DFT results

formula  case  theory  remark  result
amorphous 1:3:2 indium-gallium-zinc oxide  interstitial H (charge 0; as H on metal; nearest metals In at 2.2 Å, Ga at 2.7 Å, Ga at 2.9 Å, Zn at 3.0 Å and Zn at 3.0 Å)  DFT-HSE06  not checked against measurements; a learned potential made the glass  energy relative to the mean of the two neighbouring charge states (positive if this form is never stable, counting only the hydride at -1) 1.89 eV
amorphous In-Zn oxide (In:Zn = 1:2)  O vacancy with one H 2.7 Å away (charge 0; as H on metal; the missing O was bonded to 1 In and 3 Zn; the metals nearest to the vacant site are Zn at 1.8 Å, Zn at 1.9 Å, Zn at 1.9 Å, In at 2.6 Å and In at 2.9 Å)  DFT-HSE06  not checked against measurements; a learned potential made the glass; it may ionize in a larger cell  energy relative to the mean of the two neighbouring charge states (positive if this form is never stable) 1.32 eV
amorphous Ga-Zn oxide (Ga:Zn = 1:1)  O vacancy holding one H (charge 0; as H on metal; the missing O was bonded to 2 Ga and 1 Zn; nearest metals Ga at 1.9 Å, Ga at 2.0 Å, Zn at 3.4 Å, Ga at 3.7 Å and Ga at 3.7 Å)  DFT-HSE06  not checked against measurements; a learned potential made the glass  energy relative to the mean of the two neighbouring charge states (positive if this form is never stable) 0.49 eV